## In6P5Sb [No. 8], uniaxially strained by +1% along [100]
PET-OMAD-S (machine-learned potential) results
strain energy per atom: 0.431 meV per atom
uniaxial stress σ (positive in tension): 0.526 GPa

## α-Ta5Si3 [I4/mcm], -0.5% biaxial strain in the (110) plane
PET-MAD-S 1.6 (machine-learned potential) results
strain energy per atom: 1.061 meV per atom
mean in-plane stress σ∥ (positive = tensile): -2.100 GPa